Q: What does ωB97X-D3(BJ) give for gaseous SbCl2Br⁺ (doublet, cation of: bromodichloroantimony)?
A: The zero-point vibrational energy (ZPVE) is 0.092 eV.

Task: estimate the ωB97X-D3(BJ) result for gaseous MoO2(NMe2)2⁻ (doublet, anion of: bis(dimethylamido)dioxomolybdenum).
Answer: zero-point vibrational energy (ZPVE) 4.588 eV

Task: estimate the ωB97X-D3(BJ) result for gaseous SbOCl2 (name: dichlorooxoantimony).
Answer: zero-point vibrational energy (ZPVE) 0.112 eV

Task: estimate the ωB97X-D3(BJ) result for gaseous RhCl⁺ (quartet, cation of: rhodium monochloride).
Answer: zero-point vibrational energy (ZPVE) 0.028 eV and harm. freq. 448 cm-1

Q: What does ωB97X-D3(BJ) give for gaseous GeF4(NMe3)⁺ (doublet, in loosely held pieces, cation of: tetrafluoro(trimethylamine)germanium)?
A: The zero-point vibrational energy (ZPVE) is 3.539 eV.

Task: estimate the ωB97X-D3(BJ) result for gaseous Ti(OEt) (name: ethoxotitanium) (remark: a ground state's spin is unsure).
Answer: zero-point vibrational energy (ZPVE) 1.897 eV

Task: estimate the ωB97X-D3(BJ) result for gaseous Ti(vinyl)(OMe)3⁺ (doublet, cation of: trimethoxo(vinyl)titanium).
Answer: zero-point vibrational energy (ZPVE) 4.505 eV

Task: estimate the ωB97X-D3(BJ) result for gaseous MoHF3⁻ (quartet, anion of: trifluorohydridomolybdenum).
Answer: zero-point vibrational energy (ZPVE) 0.286 eV, lowest vibrational frequency in the harmonic approximation 79 cm-1 and harmonic wavenumber of the highest-frequency mode 1773 cm-1

Q: What does ωB97X-D3(BJ) give for gaseous Ni(CO)3(py)⁺ (doublet, cation of: tricarbonyl(pyridine)nickel)?
A: The zero-point vibrational energy (ZPVE) is 3.115 eV.

Task: estimate the ωB97X-D3(BJ) result for gaseous Sr(OH)2⁺ (doublet, cation of: dihydroxostrontium).
Answer: zero-point vibrational energy (ZPVE) 0.647 eV, lowest vibrational frequency in the harmonic approximation 74 cm-1 and harmonic wavenumber of the highest-frequency mode 3903 cm-1

Task: estimate the ωB97X-D3(BJ) result for gaseous C2F5⁻ (singlet, anion of: pentafluoroethyl radical).
Answer: zero-point vibrational energy (ZPVE) 0.609 eV, lowest vibrational frequency in the harmonic approximation 97 cm-1 and harmonic wavenumber of the highest-frequency mode 1269 cm-1

Task: estimate the ωB97X-D3(BJ) result for gaseous Zr(SiH3)4 (name: tetrakis(silyl)zirconium).
Answer: zero-point vibrational energy (ZPVE) 2.557 eV

Q: What does ωB97X-D3(BJ) give for gaseous ZnMe(iBu)⁺ (doublet, cation of: isobutyl(methyl)zinc)?
A: The zero-point vibrational energy (ZPVE) is 4.213 eV.

Task: estimate the ωB97X-D3(BJ) result for gaseous LaCl2(NHMe)⁺ (doublet, cation of: dichloro(methylamido)lanthanum).
Answer: zero-point vibrational energy (ZPVE) 1.463 eV

Task: estimate the ωB97X-D3(BJ) result for gaseous BCl(OH2)⁺ (doublet, cation of: aquachloroboron).
Answer: zero-point vibrational energy (ZPVE) 0.798 eV, lowest vibrational frequency in the harmonic approximation 326 cm-1 and harmonic wavenumber of the highest-frequency mode 3721 cm-1

Q: What does ωB97X-D3(BJ) give for gaseous SiCl(NMe2) (name: chloro(dimethylamido)silicon)?
A: The zero-point vibrational energy (ZPVE) is 2.325 eV.

Q: What does ωB97X-D3(BJ) give for gaseous MoCl5(OMe2) (name: pentachloro(dimethyl ether)molybdenum)?
A: The zero-point vibrational energy (ZPVE) is 2.456 eV.

Q: What does ωB97X-D3(BJ) give for gaseous LuCl3⁻ (doublet, anion of: lutetium trichloride)?
A: The zero-point vibrational energy (ZPVE) is 0.069 eV.

Q: What does ωB97X-D3(BJ) give for gaseous MoCl3I⁻ (quartet, anion of: trichloroiodomolybdenum)?
A: The zero-point vibrational energy (ZPVE) is 0.103 eV, the lowest vibrational frequency in the harmonic approximation is 45 cm-1 and the harmonic wavenumber of the highest-frequency mode is 396 cm-1.

Task: estimate the ωB97X-D3(BJ) result for gaseous GaCl3(py) (name: trichloro(pyridine)gallium).
Answer: zero-point vibrational energy (ZPVE) 2.622 eV

Q: What does ωB97X-D3(BJ) give for gaseous HNSi (name: iminosilylene)?
A: The zero-point vibrational energy (ZPVE) is 0.384 eV.

Q: What does ωB97X-D3(BJ) give for gaseous BiCl (name: bismuth monochloride)?
A: The zero-point vibrational energy (ZPVE) is 0.022 eV and the harm. freq. is 352 cm-1.

Task: estimate the ωB97X-D3(BJ) result for gaseous IrCp(CO)(PH3) (name: carbonyl(cyclopentadienyl)(phosphine)iridium).
Answer: zero-point vibrational energy (ZPVE) 3.341 eV

Task: estimate the ωB97X-D3(BJ) result for gaseous Rh(C5Me5)(CO)⁻ (doublet, anion of: carbonyl(pentamethylcyclopentadienyl)rhodium).
Answer: zero-point vibrational energy (ZPVE) 6.229 eV

Task: estimate the ωB97X-D3(BJ) result for gaseous Mo(C4H6)(CO)3⁺ (doublet, cation of: (butadiene)tricarbonylmolybdenum).
Answer: zero-point vibrational energy (ZPVE) 3.068 eV

Task: estimate the ωB97X-D3(BJ) result for gaseous In(OiPr)⁻ (doublet, anion of: isopropoxoindium).
Answer: zero-point vibrational energy (ZPVE) 2.626 eV

Task: estimate the ωB97X-D3(BJ) result for gaseous IrMeF (name: fluoro(methyl)iridium) (remark: a ground state's spin is unsure).
Answer: zero-point vibrational energy (ZPVE) 0.982 eV, lowest vibrational frequency in the harmonic approximation 151 cm-1 and harmonic wavenumber of the highest-frequency mode 3158 cm-1

Task: estimate the ωB97X-D3(BJ) result for gaseous CFI2 (name: fluorodiiodomethyl radical).
Answer: zero-point vibrational energy (ZPVE) 0.191 eV

Task: estimate the ωB97X-D3(BJ) result for gaseous Mo(SiMe3)F5 (name: pentafluoro(trimethylsilyl)molybdenum) (remark: the neutral has a lower form).
Answer: zero-point vibrational energy (ZPVE) 3.392 eV

Q: What does ωB97X-D3(BJ) give for gaseous GaCl(NH3)⁺ (doublet, cation of: amminechlorogallium)?
A: The zero-point vibrational energy (ZPVE) is 1.087 eV and the harmonic wavenumber of the highest-frequency mode is 3555 cm-1.

Q: What does ωB97X-D3(BJ) give for gaseous Si(nPr)Cl2⁺ (singlet, cation of: dichloro(propyl)silicon)?
A: The zero-point vibrational energy (ZPVE) is 2.689 eV.

Q: What does ωB97X-D3(BJ) give for gaseous TiH2Cl⁻ (triplet, anion of: chlorodihydridotitanium)?
A: The zero-point vibrational energy (ZPVE) is 0.256 eV.